Calculations on the Ir(Mg)^{0} defect in ZnCuIrY3Mg3 (P3) (27-atom cell, μ_i = μ_i(pure element)) with HSE06 (remark: doubtful: it includes the strain energy of another functional's geometry) yield an energy of formation of -0.43 eV.
Calculations on the Br(S) defect (site 2 of 3) in Ta2PtS6 (C2/m) (substitution level 1/18) with HSE06+D3(BJ) yield a substitution energy of 0.55 eV.